First-principles data

| Compound | Space group | Case | Functional | Remark | Result |
|---|---|---|---|---|---|
| diamond cubic Si | - | $\mathrm{Cu_{i}}$-$\mathrm{C_{Si}}$ associate | HSE06 hybrid DFT | the host may rearrange around C_Si–Cu_i(-1); shallow levels aren't counted | most negative thermodynamically stable charge state -1 e |
| SnMo6Se8 | R-3 | (10-11) surface, ending in Sn over Se | r2SCAN meta-GGA | - | work function 4.2 eV |
| Sr3Nb4O12 | Im-3 | - | r2SCAN meta-GGA | - | first-neighbor distance r(Nb–O) 2.00 Å; first-neighbor distance r(Sr–O) 2.71 Å |
| Y$_{6}$MoO$_{12}$ | R-3, No. 148 | $\mathrm{Mo_{i}}$ | r²SCAN with HSE06 band edges | further charges may be stable | PL FWHM (300 K, electron capture, initial charge +6) 0.65 eV |
| Co$_{2}$TaTe$_{3}$ | P2$_{1}$/m, No. 11 | - | r²SCAN+rVV10 | - | E$_{exf}$ 23.7 meV Å⁻²; exfoliation energy 78 meV atom⁻¹; monolayer density of states at the Fermi level 0.33 per eV per atom; monolayer work function 4.47 eV; net magnetic moment of the monolayer 0.63 μB per formula unit |
| Mo$_{0.5}$Nb$_{0.5}$ | Im-3m, No. 229 | configurationally random alloy | r2SCAN meta-GGA | - | mixing enthalpy -87.1 meV atom⁻¹; Ω (regular solution model) -0.348 eV per shared site; volumetric mass density 9.39 g/cm3; volume expansion relative to Vegard's rule -0.6 % |
| Al$_{7}$BN$_{8}$ | Cm, No. 8 | $\mathrm{V_{N}}$, crystallographic site 2a located at 0.42, 0, 0.67 | HSE06 hybrid DFT | - | PL FWHM (300 K, electron capture, initial charge +2) 0.69 eV |
| (100) Ga$_{2}$Ge$_{2}$O$_{7}$ surface | P2$_{1}$/c, No. 14 | terminated by O over Ga | r2SCAN meta-GGA | - | E$_{surf}$ 0.6 J/m^2 |
| HgCd$_{3}$Cl$_{8}$ | R-3m, No. 166 | $\mathrm{V_{Cl}}$, 18h site at (0.16, 0.84, 0.58), in equilibrium with the host's decomposition products | r²SCAN+rVV10 with HSE06 band edges | - | defect formation enthalpy with the Fermi energy at midgap 1.08 eV |
| CuScSb2S5 | Cmc21 | Sc on Cu's site | r²SCAN+rVV10 with HSE06 band edges | - | number of unpaired electrons (q = +2) 0.00; number of unpaired electrons (q = +1) 1; number of unpaired electrons (q = 0) 0.00; number of unpaired electrons (q = -3) 1 |
| Sr2AlSbO6 | Fm-3m | (311) surface, ending in half a plane of Sb over SrO3, from the bulk band edges | r2SCAN meta-GGA | - | EA 2.3 eV |
| CaZnOS | P6$_{3}$mc, No. 186 | $\mathrm{F_{S}}$ | HSE06 hybrid DFT | - | trap level E$_{t}$ − E$_{v}$ (1+/1-) 2.59 eV; trap depth E$_{c}$ − E$_{t}$ (1+/1-) 1.45 eV |
| HfAl$_{4}$C$_{4}$ | P-3m1, No. 164 | dilute-limit Zr incorporation | r2SCAN meta-GGA | it replaces Hf; with a chemical potential of -2.23 eV for the replaced atom | heat of solution with respect to the pure elemental solute -2.10 eV |
| Sr$_{2}$GeO$_{4}$ | Fddd, No. 70 | $\mathrm{Ge_{i}}$, at the defect's most favorable μ limit | r²SCAN with HSE06 band edges | further charges may be stable | energy of formation for net charge +4 with the electron chemical potential at the VBM -5.31 eV; energy of formation for net charge +3 with the electron chemical potential at the VBM -3.11 eV; energy of formation for net charge +2 with the electron chemical potential at the VBM -2.43 eV; energy of formation for net charge +1 with the electron chemical potential at the VBM 1.35 eV; energy of formation for net charge 0 with the electron chemical potential at the VBM 3.91 eV |
| Mg2GeSiN4 | Pmn21 | interstitial H | r²SCAN with HSE06 band edges | - | trap level E$_{t}$ − E$_{v}$ (1+/1-) 2.78 eV; trap depth E$_{c}$ − E$_{t}$ (1+/1-) 1.19 eV |
| TiPdGe | Pnma | (210) surface, ending in Ge over Ti | r2SCAN meta-GGA | - | direction-averaged surface stress (tensile positive) 1.9 N/m |